Formula	System	Functional	Remark	Energy of the equally strained crystal that it was cut from relative to the bulk monoclinic (P21/c) phase without strain [meV per cation]
t-Hf0.5Zr0.5O2 (001) slab in vacuum (P42/nmc, 6 cation layers)	indexed on a 3.6 × 3.6 × 5.2 Å cell, Hf and Zr in alternate planes, at +1.5% biaxial strain, bare, held to its symmetry	LDA on r²SCAN+rVV10 geometries	not checked against measurements	142.4
free-standing (001) slab of polar orthorhombic (Pca21) ZrO2 with 6 cation layers	polar axis along c, under +3% biaxial strain, clean surfaces labeled by the as-cut polarization	one-shot HSE06 on r²SCAN+rVV10 orbitals and geometries	not checked against measurements	143.3
freestanding (111) membrane of 5 cation layers taken from the rhombohedral R3 polymorph of HfO2	indexed on a 5.1 × 5.1 × 5.1 Å cell, at -1.5% biaxial strain, bare, faces named by its polarization as cut	r²SCAN on r²SCAN+rVV10 geometries	not checked against measurements	228.7